[r²SCAN+rVV10] a-SiBCN containing 8 at.% H (Si28B24N54C8H10 cell), reaction B-C + HF → B-F + H-C of one molecule with one B-C bond, at one 1.59 Å bond picked for a low transition state, with the attacked B bonded to 2 N and 1 C, and the leaving C to 3 B and 1 Si at angles of 99°, 116° and 126° to the bond, with the molecule beside it, before it reacts (remark: the glass is a bond-switching model): Bader charge on B at the site of attack = 2.14 e, Bader charge q(C) of the leaving atom = -2.57 e, QTAIM charge of the molecule's F atom = -0.82 e, transferred-H Bader charge = 0.74 e